crystal; space group; case; measured; functional; result
CaBe5P4; No. 160; -; -; r²SCAN; "density 2.36 g/cm³; energy above competing phases 66 meV/atom; cohesive energy 3.99 eV/atom"
MnBe; No. 123; spin polarization neglected; -; r²SCAN; "density 5.70 g/cm³; cohesive energy 3.26 eV/atom; states at Fermi level 1.027 per eV per atom"
Na3Mg2Hf2O6N; No. 12; -; -; r²SCAN; "density 6.14 g/cm³; cohesive energy 5.62 eV/atom"
Th8PaNi18Ir27; P6/mmm; -; -; r²SCAN; "density 16.06 g/cm³; energy above competing phases 11 meV/atom; cohesive energy 6.68 eV/atom; states at Fermi level 0.66 per eV per atom"
BaCrAs; P4/nmm; -; -; r2SCAN+rVV10; "density 5.74 g/cm³; energy above competing phases 116 meV/atom; cohesive energy 3.79 eV/atom; states at Fermi level 0.08 per eV per atom"
GdRuO4; Pca21; -; -; r²SCAN; "density 6.81 g/cm³; energy above competing phases 104 meV/atom; cohesive energy 5.76 eV/atom"
Fr2Te; No. 194; -; -; r2SCAN+rVV10; "density 6.40 g/cm³; energy above competing phases 7 meV/atom"
ordered In0.5Al0.5Sb; No. 115; -; -; r2SCAN+rVV10; "density 5.04 g/cm³; energy above competing phases 8 meV/atom; cohesive energy 3.21 eV/atom"
GaSnTaO6; No. 2; -; -; r2SCAN+rVV10; "density 7.80 g/cm³; energy above competing phases 9 meV/atom; cohesive energy 6.02 eV/atom"
VCrGaN; No. 51; -; -; r²SCAN; "density 6.59 g/cm³; energy above competing phases 65 meV/atom; cohesive energy 4.62 eV/atom; states at Fermi level 0.44 per eV per atom"
Fe9BeAl17; No. 123; -; -; r²SCAN; "density 4.79 g/cm³; energy above competing phases 33 meV/atom; cohesive energy 4.18 eV/atom; states at Fermi level 0.18 per eV per atom"
ThVC2; No. 194; -; -; r²SCAN; "density 9.82 g/cm³; energy above competing phases 344 meV/atom; cohesive energy 6.64 eV/atom; states at Fermi level 0.51 per eV per atom"
NbO2; P21/c; -; "NbO2 (I41/a): density 5.9 g/cm³ (X-ray); NbO2 (tetragonal, I41/a): cohesive energy 6.9272 eV per atom (0 K)"; r2SCAN+rVV10; "density 5.94 g/cm³; cohesive energy 7.00 eV/atom"
MgFeRuSi; F-43m; -; -; r²SCAN; "density 6.76 g/cm³; energy above competing phases 248 meV/atom; cohesive energy 4.48 eV/atom; states at Fermi level 0.43 per eV per atom"
Ni2GeTe5; No. 156; -; -; r2SCAN+rVV10; "density 7.20 g/cm³; energy above competing phases 25 meV/atom; cohesive energy 3.48 eV/atom; states at Fermi level 0.45 per eV per atom"
CdGa6GeAs8; No. 216; -; -; r2SCAN+rVV10; "density 5.35 g/cm³; energy above competing phases 48 meV/atom; cohesive energy 3.32 eV/atom; states at Fermi level 0.04 per eV per atom"
Ti5Mn4; No. 164; -; -; r²SCAN; "density 5.73 g/cm³; energy above competing phases 10 meV/atom; cohesive energy 4.14 eV/atom; states at Fermi level 0.83 per eV per atom"
CaAs2Se4; No. 14; -; -; r²SCAN; "density 4.27 g/cm³; energy above competing phases 99 meV/atom; cohesive energy 3.23 eV/atom"
ZnAlGeN3; No. 4; -; -; r²SCAN; "density 5.19 g/cm³; energy above competing phases 1 meV/atom; cohesive energy 4.65 eV/atom"
tetragonal molybdenum dioxide; -; -; MoO2 (monoclinic, P21/c): density 6.34 g/cm³; r2SCAN+U; "density 6.13 g/cm³; states at Fermi level 0.096 per eV per atom"
Sc2MoN; No. 25; -; -; r²SCAN; "density 5.39 g/cm³; energy above competing phases 22 meV/atom; cohesive energy 5.70 eV/atom; states at Fermi level 0.44 per eV per atom"
Al2Ge; No. 139; -; -; r²SCAN; "density 4.17 g/cm³; energy above competing phases 221 meV/atom; cohesive energy 3.47 eV/atom; states at Fermi level 0.40 per eV per atom"
CsBi; No. 19; -; -; r2SCAN+rVV10; "density 5.76 g/cm³; energy above competing phases -41 meV/atom; cohesive energy 2.20 eV/atom"
Cu2NiWO5; No. 2; -; -; r2SCAN+U; "density 6.07 g/cm³; energy above competing phases 169 meV/atom"